DFT results

FeMnTi2 in P4/mmm, tetragonal, ordered, space group P4/mmm, 67% unlike pairs | DFT (r2SCAN) (remark: doubtful) | net magnetic moment μ: 0.17 Bohr magnetons per atom